wurtzite AlN, C-on-N substitution paired with a C-on-N substitution, charge +1, spin 1/2, about Cs symmetry, nucleus: Al with 4 N at 1.88 to 1.90 Å, 4.92 Å from the atom with the most spin, mean of 2 alike; DD-PBE0 on HSE06 geometries (remark: this charge is never the stable one); ²⁷Al quadrupolar coupling constant 1.71 MHz; N↑ − N↓ in the atom's Voronoi cell 0.003 electrons